Computed values

Within r2SCAN meta-GGA, monoclinic Sc4CoSn (C2/c, #15) is found to have a magnetization M of 0.00 Bohr magnetons per atom.
Ta2MoMn (Fm-3m) was studied in r2SCAN meta-GGA, where its magnetization M equals 0.16 Bohr magnetons per atom.
monoclinic MnFe3Ga2 (C2/c, #15) was studied in r2SCAN meta-GGA, where its magnetization M equals 1.66 Bohr magnetons per atom.
Within r2SCAN meta-GGA, orthorhombic K3Ag2F7 (Ccce, #68) is found to have a magnetization M of 0.00 Bohr magnetons per atom.
rhombohedral Na3Cr3TiS8 (R-3m, #166) was studied in r2SCAN meta-GGA, where its magnetization M equals 0.00 Bohr magnetons per atom.
Within r²SCAN+U, monoclinic Ba2Mg2MnF10 (C2/m, #12) is found to have a magnetization M of 0.33 Bohr magnetons per atom.
Within r²SCAN+U, tetragonal NaCr2ThO8 (I-4m2, #119) is found to have a magnetization M of 0.00 Bohr magnetons per atom.
Within r2SCAN meta-GGA, orthorhombic AcPuPO2 (Cmcm, #63) is found to have a magnetization M of 0.00 Bohr magnetons per atom.
Within r2SCAN meta-GGA, orthorhombic NbCoP (Pnma, #62) is found to have a magnetization M of 0.25 Bohr magnetons per atom.
Within r2SCAN meta-GGA, AgNb3Se6 (P63/mcm) is found to have a magnetization M of 0.00 Bohr magnetons per atom.
Within r²SCAN+rVV10, monoclinic Cs2RbUSe4 (P2/m, #10) is found to have a magnetization M of 0.00 Bohr magnetons per atom.
Within r²SCAN+U, rhombohedral LiBa4Np3O12 (R-3, #148) is found to have a magnetization M of 0.30 Bohr magnetons per atom.
orthorhombic RbNaCuF6 (Ima2, #46) was studied in r2SCAN meta-GGA, where its magnetization M equals 0.00 Bohr magnetons per atom.
Within r²SCAN+rVV10, orthorhombic CsGdAuTe3 (Cmcm, #63) is found to have a magnetization M of 0.00 Bohr magnetons per atom.
Within r2SCAN meta-GGA, rhombohedral CrFe4Co10Ge5 (R-3m, #166) is found to have a magnetization M of 1.40 Bohr magnetons per atom.
Within r2SCAN meta-GGA, tetragonal FeRh3Al4 (P4/mmm, #123) is found to have a magnetization M of 0.07 Bohr magnetons per atom.
Within r2SCAN meta-GGA, Gd2ZnPo2O6(SO4)2 (P-1) is found to have a magnetization M of 0.00 Bohr magnetons per atom.
orthorhombic PdVTe2 (Pmna, #53) was studied in r²SCAN+rVV10, where its magnetization M equals 0.00 Bohr magnetons per atom.
Within r2SCAN meta-GGA, orthorhombic Ba7In3O2 (Cmmm, #65) is found to have a magnetization M of 0.05 Bohr magnetons per atom.
Within r2SCAN meta-GGA, La3Sc4Ga4 (Immm) is found to have a magnetization M of 0.20 Bohr magnetons per atom.
Within r2SCAN meta-GGA, hexagonal CoTa3S6 (P6322, #182) is found to have a magnetization M of 0.00 Bohr magnetons per atom.
hexagonal KFe(HPO3)2 (P63mc, #186) was studied in r²SCAN+U, where its magnetization M equals 0.00 Bohr magnetons per atom.
monoclinic K2Cr2UTe6 (C2/m, #12) was studied in r²SCAN+rVV10, where its magnetization M equals 0.73 Bohr magnetons per atom.
cubic Co22B6Sb (Fm-3m, #225) was studied in r2SCAN meta-GGA, where its magnetization M equals 1.15 Bohr magnetons per atom.